First-principles data

Formula  Case  Theory  Remark  Zinc-67 quadrupolar coupling C_Q [MHz]  Quadrupolar asymmetry
low-density amorphous InGaZnO4 (5.53 g/cm³)  Zn atom (bonded to 3 O and 1 H; to 4 O without the defect; 1.76 Å from the defect) at an O vacancy holding two H (charge 0; as two H on metals; the missing O was bonded to 1 In and 2 Ga; nearest metals Ga at 1.6 Å, In at 2.2 Å, Ga at 2.5 Å, Zn at 2.9 Å and Ga at 3.6 Å)  r²SCAN  such values missed their lab check; a learned potential made the glass; the sign means little, as η is near 1  12.9  0.97